DFT results

Q: What does MS2 give for RuCs<sub>2</sub>I<sub>6</sub> (Fm-3m, #225) (on the lattice of Rb2RuI6)?
A: The total magnetic moment per atom is 0.22 μB per atom.

Task: estimate the r²SCAN result for Zr4VCrN6 (C2/m).
Answer: total magnetic moment per atom 0.20 μB per atom

Task: estimate the GGA-PBEsol result for MnTeO3 (P21/c) (remark: not the ground state).
Answer: total magnetic moment per atom 1.00 μB per atom

Q: What does PBE+U give for K3NaCr2F12 (P-4m2)?
A: The total magnetic moment per atom is 0.22 μB per atom.

Q: What does r²SCAN give for AlCr<sub>2</sub>TiC<sub>2</sub> (P6<sub>3</sub>/mmc, #194) (+3.38% shear strain between [11-20] and [0001])?
A: The total magnetic moment per atom is 0.47 μB per atom.

Q: What does r2SCAN+rVV10 give for Mn<sub>2</sub>GeCl<sub>6</sub> (C2/m, #12)?
A: The total magnetic moment per atom is 1.11 μB per atom.

Task: estimate the HSE12s result for Al<sub>6</sub>NiRhCo<sub>4</sub> (Imm2, #44) (-1% uniaxial strain along [001]).
Answer: total magnetic moment per atom 0.44 μB per atom

Task: estimate the GGA-PBEsol result for Ti<sub>3</sub>CrC<sub>2</sub>N<sub>2</sub> (P-6m2, #187).
Answer: total magnetic moment per atom 0.05 μB per atom

Q: What does rev-vdW-DF2 give for VTeSe (P-3m1, #164) (on the lattice of SnTeSe)?
A: The total magnetic moment per atom is 0.44 μB per atom.

Q: What does HISS give for AlCrGaInO<sub>6</sub> (R3, #146) (spins 120° spiral)?
A: The total magnetic moment per atom is 0.00 μB per atom.

Q: What does GGA-PBEsol give for PbCuF<sub>6</sub> (P3, #143)?
A: The total magnetic moment per atom is 0.03 μB per atom.

Task: estimate the DFT-LDA result for Ga<sub>2</sub>PdMn (P4/mmm, #123) (remark: not the ground state).
Answer: total magnetic moment per atom 0.51 μB per atom

Q: What does HLE17 give for Nb2MnSe4 (C2/m) (spins alternating (110) planes)?
A: The total magnetic moment per atom is 0.00 μB per atom.

Q: What does optB88-vdW give for C<sub>10</sub>H<sub>8</sub>Cl<sub>2</sub>CuI<sub>2</sub>N<sub>2</sub> (P-1, #2) (+1% uniaxial strain along [100])?
A: The total magnetic moment per atom is 0.04 μB per atom.

Task: estimate the r²SCAN result for Al<sub>4</sub>CoNb<sub>2</sub> (Cm, #8) (spins ferromagnetic).
Answer: total magnetic moment per atom 0.22 μB per atom

Q: What does HISS give for NiCo (P4/nmm, #129)?
A: The total magnetic moment per atom is 1.34 μB per atom.
Experimentally, Co0.5Ni0.5 (alloy, fcc, Fm-3m) has a saturation moment per atom of 1.173 μB (298 K).

Task: estimate the r²SCAN result for InNi<sub>2</sub>Co (P4/mmm, #123).
Answer: total magnetic moment per atom 0.68 μB per atom

Q: What does HSE give for VZrHf<sub>2</sub>N<sub>4</sub> (Pmmm, #47) (at 9 GPa)?
A: The total magnetic moment per atom is 0.25 μB per atom.

Task: estimate the r²SCAN result for MoV<sub>2</sub>Se<sub>4</sub>Te<sub>2</sub> (P3m1, #156).
Answer: total magnetic moment per atom 0.23 μB per atom

Q: What does r²SCAN give for Al<sub>3</sub>Co<sub>5</sub> (Cmmm, #65)?
A: The total magnetic moment per atom is 0.75 μB per atom.

Task: estimate the GGA-PBEsol result for Sr₂HfNiO₆ (P4/mmm, tetragonal) ((110)-plane biaxial strain: -2.25%, cell clamped out of plane).
Answer: total magnetic moment per atom 0.00 μB per atom

Q: What does HSE give for TlInMnSnI6 (R3)?
A: The total magnetic moment per atom is 0.50 μB per atom.

Task: estimate the AM05+U result for AmOCl (P4/nmm) (+1.5% uniaxial strain along [110]).
Answer: total magnetic moment per atom 2.00 μB per atom

Q: What does r²SCAN give for VPt3 (P63/mmc) (spins alternating (0001) planes)?
A: The total magnetic moment per atom is 0.00 μB per atom.
Measurements on VPt3 (Cu3Au type, Pm-3m) find a saturation moment per atom of 0.0253 μB (atomically ordered).